Calculated properties

formula	case	method	remark	quadrupole coupling C_Q of ¹¹⁵In [MHz]	field-gradient asymmetry η
amorphous InGaZnO4 (cooled at 270 K/ps)	In atom (bonded to 5 O; to 6 O without the defect; 2.37 Å from the defect) at an O vacancy (charge +2; the missing O was bonded to 2 In and 2 Zn; nearest metals In at 2.4 Å, Zn at 2.4 Å, In at 2.4 Å, Zn at 2.5 Å and Zn at 3.2 Å)	r2SCAN	such values missed their lab check, which had only other elements; a learned potential made the glass; the sign means little, as η is near 1	-189	1